Computed values

compound & space group & case & method & remark & result \\
\hline
2H-WS2 & P63/mmc & interstitial Ti & HSE06 & a lower state may be missing; a less sure level; may be too deep; less sure for a partly filled d or f shell; this method missed its lab check & E(+/0) - E$_{VBM}$ 1.50 eV; E$_{CBM}$ - E(+/0) 0.09 eV \\
dangling bond of O3≡Si• type near the SiO$_{2}$/Si$_{0.75}$Ge$_{0.25}$(110) interface (Si$_{0.75}$Ge$_{0.25}$ strained to Si) & - & 4.3 Å into the amorphous SiO2 from interface 2, total charge 0, reaction: Si• + H2 → Si-H + H & RPBE & one path at one site in one model; the products have a lower arrangement; the same calculation in HSE06 missed its lab check & FS energy referenced to the separated reactants, neutral dangling bond and gas-phase H$_{2}$ 0.93 eV \\
restructured hexagonal La$_{2}$O$_{3}$(0001) surface, hydroxylated with OH groups, onto which 0.8 HF per nm² have been adsorbed & - & cell area 1.20 nm² & RPBE//r2SCAN+rVV10 & a rebuilt layer, which a real surface needn't reach & vacuum level offset between the modified and unmodified surfaces (modified minus unmodified), referenced to the bulk-like region of the slab 0.10 eV \\
fluorine–yttrium neutral-atom pair in isolation & - & different orbitals for different spins, lowest state found & scalar-relativistic Hartree-Fock & unlike r2SCAN's & net number of unpaired spins at a separation of 0.7 Å 2 \\